First-principles data

Ti-substituted Hf0.25Zr0.75O2 with the tetragonal P42/nmc structure and an Ti cation fraction of 3.12%, 0 GPa, Zr24Hf7TiO64 quasirandom supercell, single configuration by DFT-r2SCAN (remark: the same calculation in r2SCAN+rVV10 missed its lab check) -> energy relative to the polar Pca21 phase 35.6 meV per formula unit
antipolar orthorhombic (Pbca) HfO2 with Eu on 18.8% of the cation sites and compensating vacancies on 4.69% of the O sites, stress-free, one quasi-random Hf26Eu6O61 cell by HSE06 on r2SCAN+rVV10 geometries (remark: not checked against measurements; the polar phase is strongly distorted; a more distorted form of the stress-free polar phase is lower; a more distorted form of the stress-free antipolar phase is lower) -> energy relative to the polar Pca21 phase -21.6 meV per formula unit
tetragonal (P42/nmc) ZrO2 with Sc on 6.25% of the cation sites and V on 6.25% of the cation sites, stress-free, one quasi-random Zr28Sc2V2O64 cell by DFT-r2SCAN (remark: the same calculation in r2SCAN+rVV10 missed its lab check) -> energy relative to the polar Pca21 phase -15.9 meV per formula unit
(Sr, Mo)-codoped t-ZrO2 (P42/nmc) with dopants on 6.25% and 6.25% of cation sites, respectively, 0 GPa, Zr28Sr2Mo2O64 quasirandom supercell, single configuration by DFT (LDA) (remark: the same calculation in r2SCAN+rVV10 missed its lab check) -> energy relative to the polar Pca21 phase -34.1 meV per formula unit